{"compound": "OH-covered β-Ga2O3(010) (terminal hydroxyl density 5.8 nm⁻², bridging hydroxyl density 5.8 nm⁻²)", "system": "O atom (bonded to O and Ga of the surface; accepting an H bond from O) of reacted atomic O (turned into HO2 (with OH from the slab, on Ga)), adsorption density 0.73 nm⁻²", "method": "PBEsol ΔSCF on r2SCAN+rVV10 geometries", "remark": "not checked against measurements; other products may be lower; less sure, as electrons probably drifted into a level that the hole pulls down", "ΔEB(O 1s) relative to O bound to 2 H in H2O(g) [eV]": -2.46}
{"compound": "c-In2O3", "system": "substitutional W impurity at the In site complexed with a substitutional Mg impurity at the In site, charge +2, on the In site with 6 O at 2.18 Å and the In site with 6 O at 2.13 to 2.23 Å, atom: O with 1 W at 1.85 Å and 2 In at 2.29 to 2.42 Å, 1.9 Å from the defect", "method": "HSE06 ΔSCF on r2SCAN geometries", "remark": "such values missed their lab check", "O 1s core-level shift (CLS) referenced to the ideal bulk crystal [eV]": 1.64}
{"compound": "rhombohedral AlLaO3", "system": "missing Al atom complexed with a substitutional Mg impurity at the Al site, charge -2, atom: O with 1 O at 1.49 Å and 3 La at 2.32 to 3.21 Å, 1.6 Å from the defect", "method": "HSE06 ΔSCF on r2SCAN geometries", "remark": "such values missed their lab check", "O 1s core-level shift (CLS) referenced to the ideal bulk crystal [eV]": 1.66}
{"compound": "a-In–Ga–Zn–O with cation ratio In:Ga:Zn = 3:1:2", "system": "O atom (neighbours Ga at 1.85 Å (which has 4 O), Zn at 1.96 Å (3 O), In at 2.06 Å (5 O), Zn at 2.43 Å (6 O); 2.9 Å from the defect) at an O vacancy holding two H (charge 0; as two H on metals; the missing O was bonded to 1 In and 2 Zn; nearest metals Zn at 2.0 Å, In at 2.0 Å, Zn at 2.3 Å, In at 3.2 Å and Ga at 3.5 Å)", "method": "LAK ΔSCF on r2SCAN geometries", "remark": "not checked against measurements; a learned potential made the glass", "O 1s chemical shift in binding energy, referenced to the average of all O sites in the defect-free film [eV]": 0.48}
{"compound": "model 2 of the SiO2/Si(001) interface", "system": "O atom (bonded to 2 Si at 1.64 to 1.65 Å with an angle of 163°; 3.8 Å from the defect's centre; 2.4 Å into the amorphous SiO2 from the other interface) at interstitial H (charge +1; 5.4 Å into the amorphous SiO2 from the interface) in a stack", "method": "HSE06 ΔSCF", "remark": "atoms' shifts narrowly missed their lab check; one small model of the interface", "O 1s core-electron binding energy shift (ΔCEBE), zeroed at the interior average of the amorphous SiO2 film without the defect [eV]": 0.75}
{"compound": "InGaZnO4 in the amorphous state", "system": "O atom (neighbours Ga at 1.84 Å (which has 4 O), In at 2.12 Å (5 O), In at 2.16 Å (5 O); 3.27 Å from the defect) at an O vacancy with one H 3.4 Å away (charge -1; as H on metal; the missing O was bonded to 3 In and 1 Ga; the metals nearest to the vacant site are Ga at 1.5 Å, Zn at 1.9 Å, Ga at 2.2 Å, Zn at 3.2 Å and Ga at 3.3 Å)", "method": "LAK ΔSCF on r2SCAN geometries", "remark": "not checked against measurements; a learned potential made the glass; metals trap two of the electrons, and in HSE06 such forms are almost never as stable as charge +1; without the cell's charged background, about 0.2 eV higher per unit of positive charge", "O 1s chemical shift in binding energy, referenced to the average of all O sites in the defect-free film [eV]": -0.05}
{"compound": "Al2O3/Al0.25Ga0.75N(0001)", "system": "O atom (bonded to 4 Al at 1.83 to 1.98 Å; 2.4 Å from the defect's centre; 2.7 Å into the amorphous Al2O3 from the interface at the Ga face (0001) of Al0.25Ga0.75N) at an O vacancy with added F (charge +1; 0.8 Å into the amorphous Al2O3 from the interface at the Ga face (0001) of Al0.25Ga0.75N) in a stack", "method": "PBEsol ΔSCF on HSE06 geometries", "remark": "atoms' shifts narrowly missed their lab check; one small model of the interface; the glass has partly ordered", "defect-induced shift in the O 1s binding energy of the same atom [eV]": 0.67, "initial-state term of ΔEB(O 1s) relative to the same atom in the defect-free model [eV]": 0.69, "final-state component of the O 1s CLS vs. the same atom in the defect-free cell [eV]": -0.02}
{"compound": "amorphous In-Zn oxide (In:Zn = 5:1)", "system": "O atom (neighbours In at 2.15 Å (which has 6 O), In at 2.16 Å (5 O), In at 2.18 Å (6 O), In at 2.31 Å (5 O); 2.44 Å from the defect) at an O vacancy holding one H (charge +1; as H on metal; the missing O was bonded to 4 In; nearest metals In at 2.1 Å, In at 2.2 Å, In at 2.2 Å, In at 2.4 Å and In at 3.8 Å)", "method": "LAK ΔSCF on r2SCAN geometries", "remark": "not checked against measurements; a learned potential made the glass; includes a lasting rearrangement of the glass; without the cell's charged background, about 0.2 eV higher per unit of positive charge", "O 1s chemical shift in binding energy, referenced to the average of all O sites in the defect-free film [eV]": 0.41}